Simulation summary

Crystal  Space group  System  Theory  Remark  Result
Hf$_{8}$Al$_{3}$Ge  P422, #89  Ga$_{\mathrm{Al}}$ (site 2 of 3), on 1 of 6 sublattice sites  PBEsol  -  substitution energy -0.48 eV
MoFeAl(100) slab  I4mm, #107  d$_{slab}$ = 7.1 Å  RPBE  doubtful: it includes the strain energy of another functional's geometry  surface formation energy 2.74 J m-2
Na$_{2}$CuInP$_{2}$  -  (001) slab, thickness of about 7 Å, with substitution of the outermost Na by Li  PBE  -  mean distance to the closest neighbouring atom 2.743 Å; vertical height h between the lowest and highest atoms 4.191 Å; distance from a substituted site to the nearest host atom in the film 2.943 Å
rutile hafnia(001) slab  -  d$_{slab}$ = 4.8 Å  revPBE  -  surface formation energy 2.12 J m-2
HfSiC$_{2}$(11-20) slab  R3m, #160  d$_{slab}$ = 9.9 Å  vdW-DF-cx  -  calculated direct gap E$_{g}$,dir 0.912 eV
InGaSeTe  R3m, #160  nanosheet, 3-layer slab  r2SCAN  doubtful  m$_{e}$* 0.15 mₑ
Tl$_{3}$Al$_{3}$P$_{3}$SbAs$_{2}$  P31m, #157  neutral V$_{\mathrm{As}}$, 36 atoms per supercell  HSEsol  -  total magnetization of the cell 1 μ_B; largest atomic spin magnetic moment 0.053 μ_B
SbTiO$_{3}$(11-20) slab  R3m, #160  d$_{slab}$ = 5.6 Å  PBEsol  -  ionization energy 3.73 eV